RbNbSBr4 (C2) / r2SCAN+rVV10 shifted to the HSE06 gap / refractive index at long wavelengths: 2.18 / electronic permittivity: 4.75 / refractive index at 589 nm: 2.35 / birefringence at long wavelengths: 0.130 / birefringence at 589 nm: 0.144 / onset of direct absorption at 1 per μm: 2.78 eV
RbH2I3O9 (P1) / r2SCAN shifted to the HSE06 gap / refractive index at long wavelengths: 1.92 / electronic permittivity: 3.67 / refractive index at 589 nm: 1.97 / birefringence at long wavelengths: 0.106 / birefringence at 589 nm: 0.120 / Abbe number: 25